Al₄GaAs₄Sb [Cm] was studied in PBE, where its lattice constant a equals 7.149 Å, its lattice constant b equals 4.129 Å and its lattice constant c equals 17.03 Å.
A neutral N interstitial in Ge₃Si₃N₈ [P-6] (periodic cell with 28 atoms) was studied in RPBE, where its net spin moment of the cell equals 1 μB and its largest spin moment on one atom equals 0.186 μB.
Within rSCAN, a 2D sheet of SnZrS₄ [P2/m] (1L) is found to have an electron affinity of 6.34 eV.
Within PBE0@PBE, cubic barium zirconate [Pm-3m] is found to have a calculated band gap of 5.70 eV. Experimentally, it has a band gap of 5.3 eV (cubic perovskite).
In₂Te₅ (diindium pentatelluride) [I4/m] was studied in WC, where its calculated band gap equals 0.74 eV.
Within PBEsol, In on the Ge site (site 2 of 2) in alpha-calcium digermanide (1 out of 16) is found to have a substitution energy of 0.30 eV.
Within optB86b-vdW, a (11-20)-oriented surface of ZrAl [P-6m2] (d_slab = 10.8 Å) (remark: doubtful: it includes the strain energy of another functional's geometry) is found to have a surface energy of 1.48 J/m2.
A neutral Ga-on-Al antisite (site 2 of 4) in Ga3Al4P7 [R3m] (42-atom cell, from the pure elements) was studied in PBEsol, where its defect formation energy equals 0.34 eV.